Computed values

AlScBaB2O7 [No. 146] was studied in MACE-MPA-0 (machine-learned potential), where its bulk elastic modulus equals 78 GPa. MgSnN2 [P3m1] was studied in PET-OMAD-S (machine-learned potential), where its bulk elastic modulus equals 122 GPa. AgCuMg [No. 74] was studied in EAM (force field), where its bulk elastic modulus equals 82 GPa. Within MACE-MPA-0 (machine-learned potential), Al2Ga2InAsP4 [No. 8] is found to have a bulk elastic modulus of 83 GPa. Within r2SCAN+D3(BJ), HfGeZrTiO8 [No. 3] is found to have a bulk elastic modulus of 196 GPa. Within r2SCAN, cubic TaC is found to have a bulk elastic modulus of 340 GPa. As measured, it has a bulk modulus of 330 GPa. Within PBE, Hg2Mg2Se2TeS [No. 6] is found to have a bulk elastic modulus of 42 GPa. Within PBEsol, NbTaN2 [No. 187] is found to have a bulk elastic modulus of 354 GPa. Si10C8SnGe [No. 1] was studied in PET-OMat-S (machine-learned potential), where its bulk elastic modulus equals 152 GPa. Within PBEsol, fcc Ag is found to have a bulk elastic modulus of 119 GPa. Experimentally, it has a bulk modulus of 100.7 GPa (300 K). YLaH6O6 [No. 174] was studied in MACE-MPA-0 (machine-learned potential), where its bulk elastic modulus equals 68 GPa. ZnCdO2 [No. 115] was studied in WC, where its bulk elastic modulus equals 127 GPa. Within PET-OMat-S (machine-learned potential), Ni4PtIrCo2Si8 [No. 6] is found to have a bulk elastic modulus of 176 GPa. Ni3PdSiGe3 [Pm] was studied in PET-OMat-S (machine-learned potential), where its bulk elastic modulus equals 135 GPa. Si3As4 [P-43m] was studied in PBE, where its bulk elastic modulus equals 58 GPa. Within PET-OMat-S (machine-learned potential), MgSiAsP [No. 24] is found to have a bulk elastic modulus of 64 GPa.